Task: estimate the HSE06 ΔSCF on r²SCAN+rVV10 geometries result for an O atom (in C9H21O3Ti; bonded to C and Ti; one of 2 alike) of the adsorbed product of the step O-H* + Ti(OiPr)4 → O-Ti(OiPr)3* + iPrOH on hydroxylated monoclinic (-111) HfO2 with surface densities of 2.3 × 10¹⁴ cm⁻² terminal OH, 2.3 × 10¹⁴ cm⁻² bridging OH and 2.3 × 10¹⁴ cm⁻² H2O (0.76 nm⁻² coverage) (remark: its lab check passed, but had no case like this; the product may have lower forms).
Answer: core-level O 1s binding energy (from the vacuum level of the adsorbate-free surface, calibrated to one measured line) 535.75 eV and core-level O 1s binding-energy shift (relative to the substrate's own line) 1.03 eV

Task: estimate the PBEsol ΔSCF on r²SCAN+rVV10 geometries result for a surface O atom (bonded to Si, and to Hf of the adsorbate; 3.2 Å below the adsorbate-free surface's top heavy atom) beside reacted Hf(OMe)4 (turned into C4H13HfO4 (with H from the slab, on O)) on a-SiO2 with 2.1 OSiMe3/nm² and 2.1 OH/nm² (0.69 nm⁻² coverage) (remark: its lab check passed, but had no case like this; one small patch, and a learned potential made the glass; the surface is metastable, as it has a lower form; other products may be lower).
Answer: core-level O 1s binding energy (from the vacuum level of the adsorbate-free surface, calibrated to one measured line) 535.47 eV and core-level O 1s binding-energy shift (relative to the substrate's own line) -2.08 eV

Task: estimate the HSE06 ΔSCF on r²SCAN+rVV10 geometries result for a surface O atom (bonded to Al, and to Hf of the adsorbate; level with the adsorbate-free surface's top heavy atom) beside the adsorbed product of the step O-H* + Hf(NEtMe)4 → O-Hf(NEtMe)3* + HNEtMe on Al2O3(0001) (α phase, hydroxylated, terminal OH: 5.1 nm⁻², bridging OH: 5.1 nm⁻²) (0.73 nm⁻² coverage) (remark: its lab check passed, but had no case like this; the product may have lower forms).
Answer: core-level O 1s binding energy (from the vacuum level of the adsorbate-free surface, calibrated to one measured line) 534.94 eV and core-level O 1s binding-energy shift (relative to the substrate's own line) -1.54 eV

Task: estimate the HSE06 ΔSCF on r²SCAN+rVV10 geometries result for an O atom (in C5H7O2; bonded to C, and to Zn of the surface; one of 2 alike) of reacted acetylacetone (enol) (split into C5H7O2 (on Zn) and H (on O)) on pristine wurtzite ZnO(10-10) (0.75 nm⁻² coverage) (remark: other products may be lower).
Answer: core-level O 1s binding energy (from the vacuum level of the adsorbate-free surface, calibrated to one measured line) 536.84 eV and core-level O 1s binding-energy shift (relative to the substrate's own line) 1.47 eV